Calculated properties

At the r2SCAN level, stannite copper zinc germanium selenide (at 4 gigapascals) shows a lattice constant a of 5.483 Å, a lattice parameter c of 11.01 Å, a ρ of 5.831 g/cm³, an average nearest-neighbour interatomic distance of 2.364 Å and an average nearest-neighbor distance at the 4-coordinate Ge site of 2.379 Å. Experimentally, Cu2ZnGeSe4 (stannite, I-42m) at ambient pressure has a = 5.61, c = 11.047 Å (300 K) and a density of 5.48 g/cm³ (pycnometry). At the rev-vdW-DF2 level, SnMoO₅ in P2₁/m, #11 (+0.8% biaxial strain parallel to (001)) (remark: doubtful) shows a hole effective mass (harmonic mean over directions) of 3.079 m₀. At the MACE-MPA-0 (machine-learned potential) level, RuNiSi₂ in P2₁, #4 (+2% strain applied along the [010] axis) shows an energy difference ΔE with respect to the unstrained lattice of 2.932 meV/atom and a uniaxial stress (tension positive) of 3.770 GPa. According to PBEsol, zirconium germanate in Cmmm, #65 has a calculated E_gap of 1.34 eV. At the vdW-DF-cx level, BiSbSe₃ in R3m, #160 (at 8 gigapascals) shows a volume of 24.0 Å³/atom. At the PBE+U level, CsRb₂MnF₇ in P4/mbm, #127 shows a lattice constant a of 8.347 Å and a lattice parameter c of 6.033 Å. At the MACE-MPA-0 (machine-learned potential) level, α-ditungsten carbide in P-3m1, #164 (-0.8% biaxial strain parallel to (0001)) shows a min. optical phonon freq. at Γ (imag. as negative) of 82.69 cm⁻¹. At the PBEsol level, magnesiochromite (magnesium chromite) (-0.8% strain applied along the [111] axis) (remark: not the ground state) shows an electron band mass of 0.99 m₀.